crystal & space group & method & remark & result \\
\hline
VAg3Se4 & No. 215 & TASK & - & hole effective mass mh* harmonically averaged over directions 0.676 m_0 \\
AlAuSe2 & No. 15 & rMS-RPBEl & - & hole effective mass mh* harmonically averaged over directions 0.469 m_0 \\
LiLaCaS3 & No. 12 & WC & - & hole effective mass mh* harmonically averaged over directions 1.353 m_0 \\
CoSnCl2F4 & P-1 & r²SCAN & doubtful: it relaxed to a cell whose proportions differ from the given one's by over 8% & hole effective mass mh* harmonically averaged over directions 5.868 m_0; GH 21.20 GPa; polycrystalline Young's modulus (Hill) 51.92 GPa; highest Γ-point phonon frequency of the simulation cell 540.0 cm^-1; largest atomic spin magnetic moment 2.658 μ_B; energy of mixing ΔE_mix (reference states: CoSnF6 and CoSnCl6, both in space group R-3) 46.27 meV per atom \\
Hg4Mg2Se3S3 & No. 1 & GGA-PBEsol & doubtful: it relaxed to a cell whose proportions differ from the given one's by over 8% & hole effective mass mh* harmonically averaged over directions 0.105 m_0; GH 15.19 GPa; polycrystalline Young's modulus (Hill) 41.64 GPa; highest Γ-point phonon frequency of the simulation cell 342.0 cm^-1; energy of mixing ΔE_mix (reference states: MgHg2S3 and MgHg2Se3, both in space group Imm2) -4.125 meV per atom; Voigt-Reuss-Hill Poisson ratio ν_VRH 0.371 \\
BaSrBi2O2Se3 & Cm & r²SCAN & doubtful & hole effective mass mh* harmonically averaged over directions 0.550 m_0 \\
LiCd2AlS4 & I-42m & AK13 & - & hole effective mass mh* harmonically averaged over directions 0.837 m_0 \\
Cs4HCl2Br & P2/m & r2SCAN+D4 & doubtful & hole effective mass mh* harmonically averaged over directions 4.742 m_0 \\
CsCl3 & No. 166 & r2SCAN+rVV10+SOC & doubtful & hole effective mass mh* harmonically averaged over directions 3.823 m_0 \\
Ga2S5 & No. 12 & rVV10 & - & hole effective mass mh* harmonically averaged over directions 0.974 m_0; GH 14.69 GPa; polycrystalline Young's modulus (Hill) 36.75 GPa; highest Γ-point phonon frequency of the simulation cell 389.4 cm^-1; Voigt-Reuss-Hill Poisson ratio ν_VRH 0.251 \\
Li2CsSb & No. 38 & HSE & doubtful & hole effective mass mh* harmonically averaged over directions 0.380 m_0 \\
W2AlCuO8 & No. 15 & GGA-PBEsol & - & hole effective mass mh* harmonically averaged over directions 2.485 m_0; GH 73.56 GPa; polycrystalline Young's modulus (Hill) 193.7 GPa; highest Γ-point phonon frequency of the simulation cell 875.2 cm^-1; Voigt-Reuss-Hill Poisson ratio ν_VRH 0.317; longitudinal wave velocity of the polycrystalline aggregate 5.914 km s⁻¹ \\
AlGaV2O8 & Cm & r2SCAN-L & doubtful & hole effective mass mh* harmonically averaged over directions 2.836 m_0 \\
GaSnAgF6 & No. 143 & rVV10 & doubtful & hole effective mass mh* harmonically averaged over directions 6.260 m_0 \\
Tl2YLuTe3S & No. 6 & r²SCAN & - & hole effective mass mh* harmonically averaged over directions 0.273 m_0 \\
LiYOSe & R3m & r²SCAN & doubtful & hole effective mass mh* harmonically averaged over directions 0.559 m_0 \\
CuScSeTe & No. 166 & GGA-PBEsol & - & hole effective mass mh* harmonically averaged over directions 0.272 m_0 \\
Al2GaScN4 & No. 6 & MGGAC & - & hole effective mass mh* harmonically averaged over directions 2.856 m_0 \\
HfV2O4 & Imma & GGA-PBEsol & - & hole effective mass mh* harmonically averaged over directions 0.539 m_0; GH 72.53 GPa; polycrystalline Young's modulus (Hill) 197.0 GPa; largest atomic spin magnetic moment 1.737 μ_B; Voigt-Reuss-Hill Poisson ratio ν_VRH 0.358 \\
LaAcK2Se4 & No. 10 & r²SCAN & - & hole effective mass mh* harmonically averaged over directions 0.669 m_0 \\
Be2SnSiP4 & I-4 & LDA & - & hole effective mass mh* harmonically averaged over directions 0.261 m_0 \\
Ba2LaAuO6 & Fm-3m & r²SCAN & doubtful & hole effective mass mh* harmonically averaged over directions 2.453 m_0 \\
GaInZnSe3Te & No. 1 & r²SCAN & - & hole effective mass mh* harmonically averaged over directions 0.328 m_0 \\
LuLiC2O6 & No. 148 & r²SCAN & - & hole effective mass mh* harmonically averaged over directions 2.236 m_0 \\